Computed values

Ti4Ga5Sn(110) (P4/m, No. 83), 13.4 Å thick film by HSEsol -> DOS within ~0.2 eV of E_F 0.486 states/eV per atom
Mg8Pd2Sn3(100) (Cmmm, No. 65), 13.0 Å thick film by HSE06 (remark: doubtful) -> DOS within ~0.2 eV of E_F 0.269 states/eV per atom
TaCo4Cu (F-43m, No. 216), gold dopant on a copper site, 1/4 substitution by PBEsol -> DOS within ~0.4 eV of E_F 1.270 states/eV per atom, spin polarisation in the vicinity of the Fermi level -45.52 %, total spin magnetic moment of the cell 10.93 μ_B, maximum spin magnetic moment on a single atom 0.802 μ_B
Ru2RhAl3 (P-3m1), (10-10) surface, 7.3 Å film by HSE12s (remark: doubtful: it includes the strain energy of another functional's geometry) -> surface energy σ 2.97 J m-2
GST124 (Pbam, No. 55), ultrathin sheet, 2L by LDA -> theoretical band-gap energy 0.25 eV
BaMgPF (P4/nmm), (100) surface, 8.6 Å film by HSE06 -> theoretical minimum direct band gap 2.203 eV
RbAgH2Br4 (I222, No. 23) by PBEsol -> formation energy -0.77 eV atom⁻¹
Ga2SbS4 (I4/m, No. 87) by r2SCAN (remark: doubtful: the average over energy may be far from the value at the Fermi level itself, and can even change the other way) -> DOS within ~0.4 eV of E_F 0.376 states/eV per atom
Ga3As2Sb (P31m), (10-10) surface, 6.2 Å film by TASK -> electron affinity (EA) 4.03 eV
CoNi2CuPt (C2) by EAM (force field) -> isotropic shear modulus μ (Hill approximation) 65.47 GPa, VRH Young's modulus 176.1 GPa, highest Γ-point phonon frequency of the simulation cell 294.9 cm⁻¹, ΔE_mix vs. Imm2 CoNi2Cu2 and Imm2 CoNi2Pt2 -31.22 meV atom⁻¹, polycrystalline Poisson's ratio ν (Hill average) 0.345, longitudinal sound velocity v_l (polycrystalline) 4.691 km/s
Pd3Ni (P63/mmc, No. 194) by SCAN+rVV10 -> net magnetic moment μ 0.53 Bohr magnetons per atom
A15 V3Al, niobium dopant on an aluminum site, doped with 25% niobium by HSE06 -> DOS within ~0.4 eV of E_F 0.854 states/eV per atom
MgPb4S2Se3 (Cm, No. 8), indium dopant on a lead site (site 4 of 4), 1/12 substitution by mBEEF (remark: doubtful: it includes the strain energy of another functional's geometry) -> substitutional energy 0.69 eV
Mg5Zn4 (I4/mmm, No. 139), indium dopant on a zinc site, 1/12 substitution by PBEsol -> DOS within ~0.4 eV of E_F 0.351 states/eV per atom
Ti4AlC2S (P-6m2, No. 187) by PET-MAD-S 1.6 (machine-learned potential) -> bulk modulus B 148 GPa
YMn4Si2(100) (Cmmm, No. 65), 9.6 Å thick film by PBEsol -> DOS within ~0.2 eV of E_F 0.905 states/eV per atom